In experiments on Li2Te (Fm-3m), the formation enthalpy is -355.64 kJ/mol, or -1.2287 eV/atom (298.15 K). Calculations on dilithium telluride (Li2Te) in P4/nmm, tetragonal with r²SCAN yield a heat of formation of -1.2 eV/atom.
With LDA, we obtain for ordered Sn0.1Si0.4Ge0.5 in Imm2, orthorhombic (remark: doubtful: it includes the strain energy of another functional's geometry) a heat of formation of 0.0 eV/atom.
With OFR2, we obtain for NiCoGe2Si2 in R-3m, rhombohedral (remark: doubtful: it includes the strain energy of another functional's geometry) a heat of formation of -0.3 eV/atom.
Calculations on MgGeSe2 in R-3m with PBEsol yield a heat of formation of -0.7 eV/atom.
With PBEsol, we obtain for Ru6Ti2B in Fm-3m, cubic a heat of formation of -0.3 eV/atom.
With r2SCAN+D3(BJ)-ATM, we obtain for La2AlSbTe6 in Cm a heat of formation of -1.0 eV/atom.
Calculations on Hg3ZnSe4 in I-42m with optB88-vdW yield a heat of formation of -0.3 eV/atom.
Calculations on Co3IrGeSi3 in R3, rhombohedral with PBEsol yield a heat of formation of -0.6 eV/atom.
Calculations on Ta2VSi2 in P4/mbm with LDA yield a heat of formation of -0.6 eV/atom.
Calculations on Bi4Zr4Ag3Zn in I4mm, tetragonal with r²SCAN yield a heat of formation of -0.2 eV/atom.
Calculations on ordered Ge0.75Si0.25 in C2/m, monoclinic with LDA yield a heat of formation of 0.0 eV/atom.
With r²SCAN, we obtain for Ta3ZrY4As4 in C2/m, monoclinic a heat of formation of -1.0 eV/atom.
With r2SCAN+rVV10, we obtain for Ge4S7O in P1, triclinic a heat of formation of -0.6 eV/atom.
With PET-OMat-S+D3(BJ) (machine-learned potential), we obtain for InBiBa2S5 in Cmc21, orthorhombic a heat of formation of -1.4 eV/atom.
Calculations on AgGeP2 in I-42d, tetragonal with r²SCAN yield a heat of formation of 0.1 eV/atom.
Calculations on Zn2BaGeSi in I4mm, tetragonal with PBEsol yield a heat of formation of -0.4 eV/atom.